First-principles data

crystal, symmetry, system, theory, remark, result
face-centered cubic palladium (110)/cubic lanthanum hafnate (110) junction, -, -, r2SCAN+rVV10, -, shortest nearest-neighbor distance across the interface 2.02 Å; interfacial dipole 1.39 eV
I4/mmm Bi2O2Te(103) on F-43m GaAs(110), -, -, r2SCAN+rVV10 with HSE06 band edges, -, valence band offset E_v(film) − E_v(substrate) -0.0122 eV; conduction band offset E_c(film) − E_c(substrate) -1.12 eV
chromium germanide CrGe2, "I4/mmm, tetragonal", no spin, r2SCAN, -, mass density 8.02 g/cm^3; atomization energy per atom 3.54 eV/atom; total DOS at the Fermi energy 0.075 per eV per atom
Pm-3m NbIr3(111) on R-3m Pt3Te4(0001), -, -, r2SCAN+rVV10, -, ideal work of separation (W_sep) 1.89 J m-2; shortest nearest-neighbor distance across the interface 2.59 Å; work function of the film minus that of the substrate 0.686 eV
orthorhombic silver metasilicate (001)/hexagonal beryllium oxide (11-20) junction, -, -, r2SCAN+rVV10, -, ideal work of separation (W_sep) 1.04 J m-2; shortest nearest-neighbor distance across the interface 1.57 Å; interfacial dipole -1.21 eV
"P-4m2 InGaAs2(100) [zincblende (110)] on C2/m Ga2O3(100), fit 2", -, -, r2SCAN+rVV10 with HSE06 band edges, -, valence band offset E_v(film) − E_v(substrate) 2.91 eV; conduction band offset E_c(film) − E_c(substrate) -0.696 eV
A-Nd2O3 (01-11)/cubic beryllium selenide (100), -, -, r2SCAN+rVV10 with HSE06 band edges, 4f levels left out, valence band offset E_v(film) − E_v(substrate) -2.13 eV; conduction band offset E_c(film) − E_c(substrate) -0.189 eV
Ge5Te4Se, "I4/mmm, tetragonal", -, "HSE06 with spin-orbit coupling where it matters, at 300 K", -, density of states effective mass for electrons m_de with the HSE06 hybrid functional 0.48 m₀
sodium cadmium aluminum fluoride NaCdAlF6, "Pnma, orthorhombic", -, r2SCAN, -, mass density 4.09 g/cm^3; E_hull (compound itself excluded from the hull) -1 meV per atom; atomization energy per atom 4.47 eV/atom
two-layer InTe slab, -, -, r2SCAN+rVV10, -, perpendicular interlayer spring constant per unit area (k_⊥) 32.2 GPa/nm; interlayer shear stiffness 11.2 GPa/nm; spacing between the closest atomic planes of the two layers 3.36 Å
"cubic potassium chloride (100)/half-Heusler YNiSb (110), fit 3", -, -, r2SCAN+rVV10 with HSE06 band edges, -, valence band offset E_v(film) − E_v(substrate) -4.71 eV; conduction band offset E_c(film) − E_c(substrate) 1.48 eV
cubic rubidium hydride (100)/cubic strontium titanate (100), -, -, r2SCAN+rVV10 with HSE06 band edges, -, valence band offset E_v(film) − E_v(substrate) 0.248 eV; conduction band offset E_c(film) − E_c(substrate) 0.814 eV
cubic MgAg (100)/monoclinic Ag2SiS3 (001) Schottky contact, -, -, r2SCAN+rVV10 with HSE06 band edges, this method failed a lab check: a barrier's change between two metals on one substrate, electron Schottky barrier 0.970 eV; hole Schottky barrier 1.54 eV
orthorhombic silver metasilicate (001)/cubic calcium telluride (100), -, -, r2SCAN+rVV10 with HSE06 band edges, -, valence band offset E_v(film) − E_v(substrate) -1.31 eV; conduction band offset E_c(film) − E_c(substrate) -1.32 eV
cubic calcium selenide (100)/trigonal SrZn2P2 (0001), -, -, r2SCAN+rVV10 with HSE06 band edges, -, valence band offset E_v(film) − E_v(substrate) -0.895 eV; conduction band offset E_c(film) − E_c(substrate) 0.506 eV
In(SeO3)(OH), P-1, -, r2SCAN+rVV10, -, mass density 4.84 g/cm^3; E_hull (compound itself excluded from the hull) -7 meV per atom; atomization energy per atom 4.03 eV/atom